Calculated properties

TASK run on an O vacancy with added N near the interface of amorphous SiO2 on amorphous InGaZnO4 (model 2), 2.3 Å into the amorphous InGaZnO4 from interface 1 (remark: one site in one model; includes a wider rearrangement of the stack; the same calculation in HSE06 missed its lab check) finished: thermodynamic charge-state transition energy (+1/-1) measured from the valence band top of amorphous InGaZnO4 = 1.08 eV
HISS run on near-interfacial V_O defect containing 2 added H atoms, a-Al2O3 on a-InGaZnO4, depth in a-InGaZnO4 = 2.5 Å, relative to interface 2 (remark: one site in one model; the glass itself may hold the carrier; the passivant doesn't stay bonded at the defect; includes a wider rearrangement of the stack; an unsure charge correction; the same calculation in HSE06 missed its lab check) finished: thermodynamic charge-state transition energy (+4/+2) measured from the valence band top of amorphous InGaZnO4 = 2.67 eV